- amorphous In-Ga oxide (In:Ga = 2:1), In atom (bonded to 6 O and 1 H; to 6 O without the defect; 2.22 Å from the defect) at interstitial H (charge -1; as H on metal; nearest metals In at 1.8 Å, In at 2.2 Å, Ga at 2.3 Å, In at 2.6 Å and Ga at 3.5 Å): r²SCAN (remark: such values missed their lab check, which had only other elements; a learned potential made the glass; usually not the lowest form at this charge) ¹¹⁵In C_Q -221 MHz, η_Q 0.67
- amorphous InGaZnO4 (cooled at 270 K/ps), In atom (with a share of the trapped electrons; neighbours O at 2.19 and 2.21 Å; nearest metal Zn at 3.09 Å; 3.0 Å from the defect) at interstitial H (charge -1; as a hydroxyl; nearest metals Ga at 2.6 Å, Zn at 2.6 Å, Ga at 2.7 Å, Zn at 2.7 Å and In at 3.0 Å): HSE06 on r2SCAN geometries (remark: such values missed their lab check, which had only other elements; a learned potential made the glass; it may ionize in a larger cell; metals trap two of the electrons, and in HSE06 such forms are almost never as stable as charge +1; includes a lasting rearrangement of the glass; the sign means little, as η is near 1) ¹¹⁵In C_Q -362 MHz, η_Q 0.96
- amorphous form of In2O3, In atom (bonded to 6 O; 3.33 Å from the defect) at interstitial H (charge +1; as a hydroxyl; nearest metals In at 2.4 Å, In at 2.4 Å, In at 2.8 Å, In at 2.9 Å and In at 3.3 Å): LAK on r2SCAN geometries (remark: such values missed their lab check, which had only other elements; a learned potential made the glass) ¹¹⁵In C_Q 181 MHz
- amorphous In-Ga-Zn-O (In:Ga:Zn = 2:1:1), In atom (bonded to 5 O; to 6 O without the defect; 3.91 Å from the defect) at an O vacancy holding one H (charge +1; as H on metal; the missing O was bonded to 2 Ga and 1 Zn; nearest metals Ga at 1.9 Å, Zn at 1.9 Å, Ga at 2.4 Å, Ga at 2.4 Å and Ga at 3.4 Å): r²SCAN (remark: such values missed their lab check, which had only other elements; a learned potential made the glass) ¹¹⁵In C_Q 296 MHz, η_Q 0.48
- indium gallium oxide (amorphous, 3 In per 1 Ga), In atom (bonded to 6 O at 2.09 to 2.39 Å), quenched sample no. 1, free of defects: LAK on r2SCAN geometries (remark: such values missed their lab check, which had only other elements; a learned potential made the glass) ¹¹⁵In C_Q 292 MHz
- amorphous In-Ga-Zn-O (In:Ga:Zn = 1:1:2), In atom (bonded to 6 O at 2.04 to 2.26 Å), quenched sample no. 1, free of defects: r2SCAN with semicore states (remark: such values missed their lab check, which had only other elements; a learned potential made the glass) ¹¹⁵In C_Q -172 MHz
- amorphous In-Ga-Zn-O (In:Ga:Zn = 3:1:2), In atom (with a share of the trapped electrons; neighbours O at 2.22, 2.25, 2.28 and 2.35 Å; nearest metal In at 3.03 Å; 1.52 Å from the defect) at an O vacancy (charge 0; the missing O was bonded to 2 In and 1 Ga; nearest metals In at 1.5 Å, In at 1.6 Å, Ga at 2.9 Å, Ga at 3.1 Å and In at 3.4 Å): LAK on r2SCAN geometries (remark: such values missed their lab check, which had only other elements; a learned potential made the glass; it may ionize in a larger cell; includes a lasting rearrangement of the glass) ¹¹⁵In C_Q -221 MHz, η_Q 0.52
- amorphous In-Ga-Zn-O (In:Ga:Zn = 10:1:1), In atom (bonded to 5 O; 2.73 Å from the defect) at an O vacancy holding one H (charge +1; as H on metal; the missing O was bonded to 4 In; nearest metals In at 2.0 Å, In at 2.3 Å, In at 2.6 Å, In at 2.7 Å and Ga at 3.4 Å): r²SCAN (remark: such values missed their lab check, which had only other elements; a learned potential made the glass) ¹¹⁵In C_Q 365 MHz, η_Q 0.08
- amorphous In-Ga-Zn-O (In:Ga:Zn = 4:1:1), In atom (with a share of the trapped electrons; neighbours O at 2.06, 2.10 and 2.16 Å; nearest metal In at 2.90 Å; 3.69 Å from the defect) at an O vacancy holding one H (charge -1; as H on metal; the missing O was bonded to 4 In; nearest metals In at 1.8 Å, In at 2.0 Å, In at 2.6 Å, In at 2.8 Å and In at 3.4 Å): HSE06 on r2SCAN geometries (remark: such values missed their lab check, which had only other elements; a learned potential made the glass; it may ionize in a larger cell; metals trap two of the electrons, and in HSE06 such forms are almost never as stable as charge +1) ¹¹⁵In C_Q 119 MHz, η_Q 0.40
- indium gallium oxide (amorphous, 1 In per 1 Ga), In atom (bonded to 5 O at 2.07 to 2.30 Å), quenched sample no. 1, free of defects: r²SCAN (remark: such values missed their lab check, which had only other elements; a learned potential made the glass) ¹¹⁵In C_Q -205 MHz, η_Q 0.89
- amorphous In-Ga-Zn oxide (In:Ga:Zn = 4:2:3), In atom (bonded to 5 O; 3.58 Å from the defect) at interstitial H (charge -1; as H on metal; nearest metals In at 1.9 Å, In at 1.9 Å, Zn at 3.5 Å, Zn at 3.5 Å and In at 3.6 Å): LAK on r2SCAN geometries (remark: such values missed their lab check, which had only other elements; a learned potential made the glass; usually not the lowest form at this charge; includes a lasting rearrangement of the glass) ¹¹⁵In C_Q 327 MHz
- amorphous In-Ga-Zn-O (In:Ga:Zn = 1:3:6), In atom (bonded to 5 O at 2.05 to 2.44 Å), quenched sample no. 3, free of defects: r2SCAN with semicore states (remark: such values missed their lab check, which had only other elements; a learned potential made the glass) ¹¹⁵In C_Q -400 MHz
- amorphous In-Ga-Zn-O (In:Ga:Zn = 5:1:6), In atom (bonded to 5 O at 2.05 to 2.28 Å), quenched sample no. 3, free of defects: r2SCAN with semicore states (remark: such values missed their lab check, which had only other elements; a learned potential made the glass) ¹¹⁵In C_Q 134 MHz
- indium zinc oxide (amorphous, 2 In per 1 Zn), In atom (bonded to 5 O; 3.87 Å from the defect) at an O vacancy holding one H (charge -1; as H on metal; the missing O was bonded to 3 In and 1 Zn; nearest metals In at 1.8 Å, In at 2.0 Å, Zn at 2.1 Å, In at 3.2 Å and In at 3.4 Å): HSE06 on r2SCAN geometries (remark: such values missed their lab check, which had only other elements; a learned potential made the glass; it may ionize in a larger cell; metals trap two of the electrons, and in HSE06 such forms are almost never as stable as charge +1; includes a lasting rearrangement of the glass) ¹¹⁵In C_Q 248 MHz